DFT results

Task: estimate the a mean-field microkinetic model on rev-vdW-DF2 (worse than guessing on published processes) result for two-step (AB) thermal ALD of Rh on single-crystal Rh(211), A = Rh(CH2CHCH2)3, B = O3 (doses: 10 Pa for 2 s then 100 Pa for 10 s, with 5 s purges) (remark: this model missed its lab check; every site acts as a step edge in the model; the precursor already loosens a ligand as it lands; the model has no sink for the precursor's carbon, so any that stays limits growth; saturation is unsure, as dense layers rebuild the surface; self-limited growth).
Answer: net Rh growth per cycle (300 °C) 2.3 atoms/nm² and net Rh growth per cycle (400 °C) 1.9 atoms/nm²

Q: What does a mean-field microkinetic model on r2SCAN+rVV10//rev-vdW-DF2 (worse than guessing on published processes) give for thermal ALD of RhSi on Si-terminated MnP-type RhSi(011) (axes b < a < c) from Rh(acac)(CO)2, then SiH4 (doses: 10 Pa for 2 s then 100 Pa for 10 s, with 5 s purges, acac: acetylacetonate) (remark: this model missed its lab check; growth from the precursor alone may be false; the precursor already loosens a ligand as it lands; the model has no sink for the precursor's carbon, so any that stays limits growth; saturation is unsure, as dense layers rebuild the surface; no growth of RhSi, with solid SiO2 favoured; that may be false, as this functional puts deposition too far uphill)?
A: The net Rh growth per cycle (200 °C) is 0.00 atoms/nm², the net Si growth per cycle (200 °C) is 0.00 atoms/nm², the net Rh growth per cycle (300 °C) is 0.00 atoms/nm² and the net Si growth per cycle (300 °C) is 0.00 atoms/nm².